Calculated properties

compound & functional & remark & result \\
\hline
I4mm Pb2ZrTiO6(110) [perovskite (100)] on P-3m1 CaMg2Bi2(0001) & r²SCAN+rVV10 with HSE06 band edges & - & valence band offset Ev(Pb₂ZrTiO₆) − Ev(CaMg₂Bi₂) -3.50 eV \\
cubic HfO₂ (110) with a cubic Sc₂O₃ (110) overlayer & r²SCAN+rVV10 with HSE06 band edges & - & valence band offset Ev(Sc₂O₃) − Ev(HfO₂) -0.442 eV; conduction band offset Ec(Sc₂O₃) − Ec(HfO₂) -0.188 eV \\
cubic Si (111) with a trigonal Ag₂BaS₂ (0001) overlayer & r²SCAN+rVV10 with HSE06 band edges & - & valence band offset Ev(Ag₂BaS₂) − Ev(Si) -1.17 eV; conduction band offset Ec(Ag₂BaS₂) − Ec(Si) -0.296 eV \\
cubic BaSnO₃ (110) with a trigonal BaMg₂Sb₂ (0001) overlayer, fit 2 & r²SCAN+rVV10 with HSE06 band edges & - & valence band offset Ev(BaMg₂Sb₂) − Ev(BaSnO₃) 3.05 eV; conduction band offset Ec(BaMg₂Sb₂) − Ec(BaSnO₃) 1.63 eV \\
cubic ZrO₂ (110) with a cubic Sc₂O₃ (110) overlayer & r²SCAN+rVV10 with HSE06 band edges & - & valence band offset Ev(Sc₂O₃) − Ev(ZrO₂) -0.332 eV; conduction band offset Ec(Sc₂O₃) − Ec(ZrO₂) 0.358 eV \\
F-43m BAs(110) on I4/mmm Ba2ZrS4(101), fit 3 & r²SCAN+rVV10 with HSE06 band edges & - & valence band offset Ev(BAs) − Ev(Ba₂ZrS₄) 0.860 eV; conduction band offset Ec(BAs) − Ec(Ba₂ZrS₄) 1.25 eV \\
tetragonal CuGaSe₂ (101) with a tetragonal Ba₂ZrS₄ (110) overlayer & r²SCAN+rVV10 with HSE06 band edges & - & valence band offset Ev(Ba₂ZrS₄) − Ev(CuGaSe₂) -0.813 eV; conduction band offset Ec(Ba₂ZrS₄) − Ec(CuGaSe₂) -0.815 eV \\
cubic GaAs (111)B with a rhombohedral RbErS₂ (0001) overlayer & r²SCAN+rVV10 with HSE06 band edges & 4f levels left out & valence band offset Ev(RbErS₂) − Ev(GaAs) -2.04 eV; conduction band offset Ec(RbErS₂) − Ec(GaAs) -0.184 eV \\